Task: estimate the GGA-PBEsol result for the (100) surface plane of CaGaN [P4/nmm, no. 129] (8.8 Å film).
Answer: density of states within about 0.2 eV of the Fermi level 0.197 states/eV per atom

Q: What does GGA-PBEsol give for the (001) surface plane of Ge2W [I4/mmm, no. 139] (4.1 Å film)?
A: The density of states within about 0.2 eV of the Fermi level is 1.221 states/eV per atom.

Q: What does GGA-PBEsol give for a thin film exposing the (110) face of HfRu (about 9 Å thick, with Al for the outermost Hf)?
A: The density of states within about 0.2 eV of the Fermi level is 0.569 states/eV per atom.

Task: estimate the LDA result for a thin film exposing the (101) face of PdZn (about 9 Å thick, with Au for the outermost Zn).
Answer: density of states within about 0.2 eV of the Fermi level 0.284 states/eV per atom

Q: What does GGA-PBE give for the (010) surface plane of CrO4Ta [Cmmm, no. 65] (13.1 Å film)?
A: The density of states within about 0.2 eV of the Fermi level is 0.106 states/eV per atom, the spin polarisation near the Fermi level is 99.84 % and the largest spin moment on one atom is 2.815 μB.

Task: estimate the GGA-PBE result for the (001) surface plane of C54 Si2Ti (8.5 Å film).
Answer: density of states within about 0.2 eV of the Fermi level 0.763 states/eV per atom

Q: What does WC give for the (11-20) surface plane of C4MoSi3 [P3m1, no. 156] (7.8 Å film)?
A: The density of states within about 0.2 eV of the Fermi level is 0.270 states/eV per atom.

Task: estimate the SCC-DFTB (tight binding) result for beta-tin Si.
Answer: density of states within about 0.2 eV of the Fermi level 0.406 states/eV per atom and mean Fermi velocity 10.80 10⁵ m/s

Q: What does WC give for a (001) film of Co3Pd2 (about 8 Å thick ({210} on the underlying cubic axes), with Cu for the outermost Pd)?
A: The density of states within about 0.2 eV of the Fermi level is 1.121 states/eV per atom, the spin polarisation near the Fermi level is -69.76 % and the largest spin moment on one atom is 1.837 μB.

Q: What does vdW-DF-cx give for CrN5Nb4 [I4/mmm, no. 139] (remark: not the ground state)?
A: The density of states within about 0.2 eV of the Fermi level is 0.449 states/eV per atom, the spin polarisation near the Fermi level is 7.60 % and the largest spin moment on one atom is 2.510 μB.

Q: What does GGA-PBE give for ordered Ta0.5Nb0.5 [Cmme, no. 67]?
A: The density of states within about 0.2 eV of the Fermi level is 1.434 states/eV per atom and the mean Fermi velocity is 4.442 10⁵ m/s.

Task: estimate the GGA-PBEsol result for the (110) surface plane of CsCl-type AuMg (4.6 Å film).
Answer: density of states within about 0.2 eV of the Fermi level 0.539 states/eV per atom

Q: What does r²SCAN give for the (10-10) surface plane of BRh [P63/mmc, no. 194] (8.7 Å film)?
A: The density of states within about 0.2 eV of the Fermi level is 0.195 states/eV per atom.

Q: What does r²SCAN give for the (100) surface plane of ordered Ta0.5Nb0.5Se4 [P422, no. 89] (5.9 Å film)?
A: The density of states within about 0.2 eV of the Fermi level is 0.335 states/eV per atom.

Q: What does PW91 give for the (110) surface plane of FeMnNiPd [P4mm, no. 99] (5.7 Å film)?
A: The density of states within about 0.2 eV of the Fermi level is 0.748 states/eV per atom, the spin polarisation near the Fermi level is -54.24 % and the largest spin moment on one atom is 4.225 μB.

Q: What does r²SCAN give for a thin film exposing the (110) face of SSc (about 11 Å thick)?
A: The density of states within about 0.2 eV of the Fermi level is 0.446 states/eV per atom.